Crystal	Space group	Case	Functional	Solution energy of Se on the C site [eV]	Solution energy of Se on the C site at saturation [eV]	Misfit volume of substitutional selenium on the carbon sublattice [Å3]
TiV2C	Cmcm	dilute Se solute	r²SCAN	-1.16	1.26	12.1